| Compound | Space group | Case | Functional | r²SCAN adsorption energy E_ads of molecularly adsorbed H2O [eV] |
|---|---|---|---|---|
| Cu4TmGe2(211) surface | P42/mnm, tetragonal | - | r2SCAN | -1.15 |
| Zn12Ba(101) surface | I4/mmm, tetragonal | - | r2SCAN | -0.66 |
| Sn3Cd3Sm2(010) surface | Pmmm, orthorhombic | - | r2SCAN | -0.82 |
| BiSn2Ga(001) surface | I-42d, tetragonal | - | r2SCAN | -0.41 |
| In2CdGeAs4(102) surface | I-42m, tetragonal | - | r2SCAN | -0.80 |
| Co4Ir | I4/m | (121) surface | r2SCAN | -0.45 |
| anti-Ruddlesden-Popper Ca4Sb2O(001) surface | - | - | r2SCAN | -0.86 |
| Sn3Hf5B(10-10) surface | P63/mcm, hexagonal | - | r2SCAN | -0.95 |
| Zr4AlN2 | P63/mmc | (0001) surface | r2SCAN | -0.77 |
| CuAu | Imma | (1110) surface | r2SCAN | -0.40 |
| InPb4Te5(31-2) surface | C2/m, monoclinic | - | r2SCAN | -0.38 |
| FeVAs2(001) surface | Pbcn, orthorhombic | - | r2SCAN | -0.47 |
| GaZr3C(011) surface | Cmcm, orthorhombic | - | r2SCAN | -1.29 |
| AuCu7(111) surface | Fm-3m, cubic | - | r2SCAN | -0.31 |
| Rh4SrGe6(110) surface | I-42m, tetragonal | - | r2SCAN | -0.73 |
| Ga2Co3Mn3(001) surface | Pmmm, orthorhombic | - | r2SCAN | -0.56 |
| CuAl2-type dimanganese boride(110) surface | - | - | r2SCAN | -0.71 |
| TlNbTi2(001) surface | P4/mmm, tetragonal | - | r2SCAN | -0.86 |
| Ta4GeB | P4/mcc | (102) surface | r2SCAN | -1.23 |
| Co2TaB4(112) surface | Immm, orthorhombic | - | r2SCAN | -0.98 |
| AlCo2Fe2(01-15) surface | R-3m, rhombohedral | - | r2SCAN | -0.56 |
| MnErSi(101) surface | Pnma, orthorhombic | - | r2SCAN | -1.02 |
| Zr2HfN(001) surface | Cmc21, orthorhombic | - | r2SCAN | -0.92 |
| Pd6S(11-22) surface | P-31c, trigonal | - | r2SCAN | -0.75 |